First-principles data

crystal & symmetry & method & result \\
\hline
Sn$_{2}$GeO$_{6}$ & No. 136 & DFT (r2SCAN) & mass per unit volume 6.74 g/cm3; energy relative to competing phases 28 meV per atom; crystal binding energy relative to isolated atoms 4.87 eV per atom \\
MnSmSi$_{2}$ & No. 63 & DFT (r2SCAN) & mass per unit volume 6.05 g/cm3; energy relative to competing phases -11 meV per atom; density of states at the Fermi energy 0.28 per eV per atom \\
Na$_{21}$Sr$_{2}$O(CN$_{2}$)$_{11}$(NH$_{2}$) & No. 1 & r2SCAN+rVV10 & mass per unit volume 2.42 g/cm3; energy relative to competing phases 34 meV per atom; crystal binding energy relative to isolated atoms 4.51 eV per atom \\
Ta$_{5}$Ti$_{2}$Ge$_{2}$C$_{6}$ & No. 164 & DFT (r2SCAN) & mass per unit volume 11.15 g/cm3; energy relative to competing phases 48 meV per atom; crystal binding energy relative to isolated atoms 7.49 eV per atom; density of states at the Fermi energy 0.27 per eV per atom \\